## 3R-YCuO$_{2}$, (10$\bar{1}$0) in-plane biaxial strain of +2.4%, no out-of-plane cell relaxation
QSGW results
calculated VBM–CBM gap: 5.15 eV
experiment: unstrained YCuO2 (phase not stated): optical gap 3.5 eV

## LiFeO$_{3}$ (space group R$\bar{3}$)
DFT (r2SCAN) results
largest local spin magnetic moment μ$_{spin}$: 2.458 μB

## CdHg$_{2}$Zn$_{2}$S$_{5}$ (space group C222$_{1}$)
PET-OMAD-S (machine-learned potential) results
Voigt–Reuss–Hill shear modulus: 21.26 GPa
VRH Young's modulus: 57.52 GPa
VRH Poisson's ratio: 0.353
longitudinal wave velocity of the polycrystalline aggregate: 3.972 km/s
shear sound speed (polycrystalline): 1.895 km/s
Debye temperature Θ$_{D}$ from the average sound velocity: 224.6 K

## Sr$_{2}$Ni$_{3}$ZnGe$_{4}$ (space group P$\bar{4}$m2)
DFT-PBEsol results
formation enthalpy: -0.50 eV per atom